First-principles data

PBE0-D3(BJ)/SMD//B3LYP-D4 with 12 explicit outer waters run on formation of [Ag(C2H3O2)(OH)]⁻ from aqueous [Ag(C2H3O2)(H2O)2] with release of H2O and H⁺, ligand, in any protonation state: acetate (remark: the same calculation in ωB97M-V/SMD missed its lab check; the method's mean absolute error on like measurements is 2.2 log units) finished: acid ionization constant (pK_a) at 25 °C = 10.5
DLPNO-CCSD(T)/CBS//B3LYP-D4 plus ωB97M-V/SMD solvation with no outer waters and a literature proton hydration energy run on ionization of [Pt(NH3)3(H2O)]²⁺ in water to H⁺ and the conjugate base [Pt(NH3)3(OH)]⁺ (remark: the same calculation in ωB97M-V/SMD missed its lab check; the method's mean absolute error on like measurements is 4.4 log units) finished: acid ionization constant (pK_a) at 25 °C = 4.0
r²SCAN-D4/SMD//B3LYP-D4 with no outer waters and a literature proton hydration energy run on ionization of [Pt(C3H4N2)(H2O)3]²⁺ in water to H⁺ and the conjugate base [Pt(C3H4N2)(OH)(H2O)2]⁺, ligand, in any protonation state: pyrazole (remark: the same calculation in ωB97M-V/SMD missed its lab check; the method's mean absolute error on like measurements is 4.0 log units) finished: acid ionization constant (pK_a) at 25 °C = -2.9
ωB97M-V/C-PCM//B3LYP-D4 with no outer waters and a literature proton hydration energy run on ionization of [Co(CH2N5)(H2O)5]²⁺ in water to H⁺ and the conjugate base [Co(CH2N5)(OH)(H2O)4]⁺, ligand, in any protonation state: 5-aminotetrazolate (remark: the same calculation in ωB97M-V/SMD missed its lab check; a ligand is largely a radical, so the oxidation state is only formal; a structure keeps a stray imaginary mode) finished: acid ionization constant (pK_a) at 25 °C = 5.4